Computed values

| Compound | System | Method | Remark | Result |
|---|---|---|---|---|
| bare tungsten(110) | reaction MoF6 → MoF6* (between the inhibitors) at a full inhibitor layer of ethanol (bound by EtOH → C2H5O* + ½ H2; 6.7 per nm²), 1.48 nm² supercell, gas pressure 10 Pa | transition-state theory on optB88-vdW//r2SCAN+rVV10 | not checked against measurements; from a constrained structure, not a true saddle; the adsorbed precursor is ionized, so this holds only at about one per cell; the top may be a constrained point on the way into the layer; with estimated vibrations | log10 of the surface reaction rate constant relative to the adsorbed state, k in s⁻¹, T = 400 °C 5.9 |
| bare copper(111) | HfCl4 adsorbed on a full inhibitor layer of FC6H4NH2 (bound by FC6H4NH2 → C6H5NF* + ½ H2; 5.4 per nm²), less one molecule per cell,, 1.48 nm² supercell, gas pressure 10 Pa | transition-state theory on r2SCAN+rVV10 | not checked against measurements; with estimated vibrations | common logarithm of the fraction of sites occupied by the intact molecule at equilibrium at 250 °C, disregarding reactions -8.7 |
| a-HfO2 with a surface OH coverage of 6.7 per nm² | (cyclopentadienyl)tris(dimethylamido)hafnium adsorbed on a full inhibitor layer of 1,2,4-triazole (bound by triazole + OH* → C2H2N3* + H2O; 4.2 per nm²), less one molecule per cell,, 1.19 nm² surface unit cell | transition-state theory on optB88-vdW//r2SCAN+rVV10 | not checked against measurements; one patch of a glass that a learned potential made; with estimated vibrations | Arrhenius E_des for intact molecular desorption at 250 °C 1.10 eV; decadic logarithm of the molecular desorption rate constant in s⁻¹ at 150 °C 5.9; decadic logarithm of the molecular desorption rate constant in s⁻¹ at 250 °C 8.5; decadic logarithm of the molecular desorption rate constant in s⁻¹ at 350 °C 10.2 |
| bare TiN(100) slab | reaction Mo(MeCp)(CO)2(NO) → O* + C8H7MoNO2* (Mo(MeCp)(CO)2(NO) = dicarbonyl(methylcyclopentadienyl)(nitrosyl)molybdenum) at a full inhibitor layer of bis(dimethylamino)dimethylsilane (bound by SiMe2(NMe2)2 → SiC4H12N* + C2H6N*; 1.1 per nm²), 1.78 nm² supercell, gas pressure 10 Pa | transition-state theory on r2SCAN+rVV10 | not checked against measurements; from a constrained structure, not a true saddle; its electronic state is in doubt; the rate leaves out the wait in a deeper state, so may be far too fast; the top may be a constrained point on the way into the layer; the top may be too high; with estimated vibrations | lg(r_net / s⁻¹) per site, competing pathways excluded, T = 250 °C 1.4; lg(r_net / s⁻¹) per site, competing pathways excluded, T = 350 °C 0.7 |
| bare ruthenium(0001) | reaction HfCp2Me2 → C12H15Hf* + H* (by C-H scission; HfCp2Me2 = bis(cyclopentadienyl)dimethylhafnium) at a full inhibitor layer of acetic acid (bound by AcOH → C2H3O2* + ½ H2; 7.6 per nm²), less one molecule per cell,, 1.57 nm² surface unit cell | r2SCAN+rVV10 | not checked against measurements; a higher saddle may lie on the way; from a constrained structure, not a true saddle; the inhibitors move aside, over an unknown barrier | ΔE‡ relative to the separated reactants 2.22 eV; transition-state energy relative to the adsorbed state 2.72 eV; inhibitor-induced shift in transition-state energy (inhibited minus uninhibited surface, each at its best site) 3.61 eV |
| a-SiO2 with a surface OH coverage of 4.1 per nm² | HfCl4 adsorbed on a full inhibitor layer of (dimethylamino)dimethyl(octyl)silane (bound by SiMe2(nOct)(NMe2) + H* → SiC10H23* + C2H7N; 2.8 per nm²), less one molecule per cell,, 1.45 nm² supercell, gas pressure 10 Pa | transition-state theory on HSE06-D3(BJ)//r2SCAN+rVV10 | not checked against measurements; one patch of a glass that a learned potential made; the reference layer relaxed to a lower form; the slab has a lower form; with estimated vibrations | common logarithm of the fraction of sites occupied by the intact molecule at equilibrium at 250 °C, disregarding reactions -3.1 |